Formula; Symmetry; Case; Theory; Strain perpendicular to the (0001) plane [%]
WMoS3Se; P3m1; -1.5% biaxial strain in the (0001) plane; PBE+D3(BJ); 0.527
SnPt2Se6; P-3m1; +3% biaxial strain in the (0001) plane; r2SCAN+D3(BJ); -5.031
AgNaClBr; #160; (0001) in-plane biaxial strain of +1%; PBE; -1.145
4H-ZnS; P63mc; +1.6% biaxial strain in the (0001) plane; PBE; -0.919